Computed values

Al2 Mg1 Pt5 [I4/mmm]
functional: HSE12
calculated band gap: 0.00 eV

Cu1 Pd2 V1, (110) slab, ~8 Å thick, outermost Cu replaced by Au
functional: hybrid DFT (HSE06)
calculated band gap: 0.00 eV

In1 S2 Sc1, (11-20) slab, ca. 7 Å thick, in the ordered crystal's own setting
functional: DFT (PBEsol)
calculated band gap: 0.99 eV

Ga1 In1 S2(100) surface [P21/m], slab thickness = 12.7 Å
functional: rVV10
calculated band gap: 1.13 eV

N6 Ta1 Ti5(010) surface [C2/m], slab thickness = 13.5 Å
functional: hybrid DFT (HSE06)
calculated band gap: 0.00 eV

Br1 Cl1 Pb1(001) surface [Pnma], slab thickness = 13.7 Å
functional: GW (G₀W₀@PBEsol)
calculated band gap: 4.27 eV

Au1 Cu1 S4 [P2/c]
functional: LC-ωPBE
calculated band gap: 5.24 eV

Ba3 Sr1, (001) slab, around 14 Å thick, {110} surface in the parent cubic setting, substitutional Ca on the outermost Ba sites
functional: hybrid DFT (HSE06)
calculated band gap: 0.00 eV